Simulation summary

Calculations on Rb6Zr3S2F16 (P1, #1) (far configuration) with HSE yield a calculated largest gap near E_F of 3.533 eV and a calculated E_gap (HOMO-LUMO) of 3.533 eV.
With HSE06+D3(BJ), we obtain for Hf4S3Se4Te (Pm) a calculated largest gap near E_F of 0.477 eV and a calculated E_gap (HOMO-LUMO) of 0.477 eV.